Computed values

Within TASK, C interstitial near SiO2 on polar-face 4H-SiC (0.9 Å into the amorphous SiO2 from interface 1, the Si face, (0001), of 4H-SiC against SiO2, bonded to 1 C + 1 O + 1 Si at charge +2, bonded to 1 C + 2 Si at charge -2) (remark: one site in one model; the defect moves or rebonds away from this site; the same calculation in HSE06 missed its lab check) is found to have a transition level above valence band of 4H-SiC (+1/0) of 1.19 eV and a transition level above valence band of 4H-SiC (0/-1) of 2.31 eV.